DFT results

Within PBEsol on r²SCAN+rVV10 geometries, a free-standing (001) film of 6 cation layers cut from polar orthorhombic (Pca21) HfO2 (polar axis c, with 1 HF taken up on each face per 26 Å² cell, faces named by its polarization as cut) (remark: not checked against measurements) is found to have an energy of the parent bulk crystal relative to the bulk monoclinic (P21/c) phase of 60.0 meV per cation.
Within r²SCAN on r²SCAN+rVV10 geometries, a vacuum-separated Hf₀.₅Zr₀.₅O₂ (100) slab containing 4 cation planes and constructed from the non-centrosymmetric orthorhombic structure (space group Pca2_1) (polar along c, alternating Hf/Zr cation planes, lateral lattice relaxed (areas as cut), bare surfaces named after the polarization direction as cut) (remark: not checked against measurements) is found to have an energy of the parent bulk crystal relative to the bulk monoclinic (P21/c) phase of 54.6 meV per cation.
an isolated slab with 6 metal-atom layers built from bulk P42/nmc ZrO₂ in the (001) orientation (indexed in a 3.6 × 3.6 × 5.2 Å basis, double-sided HF adsorption, 2 per side per 26 Å² cell) was studied in PBEsol on r²SCAN+rVV10 geometries (remark: not checked against measurements), where its energy of the parent bulk crystal relative to the bulk monoclinic (P21/c) phase equals 78.7 meV per cation.